We ran r2SCAN on orthorhombic Na2Pt3Te4 in Fmmm, no. 69 and found that its ΔHf is -0.5 eV atom⁻¹.
We ran optB88-vdW on TlCdInI6 in P312 and found that its ΔHf is -0.9 eV atom⁻¹.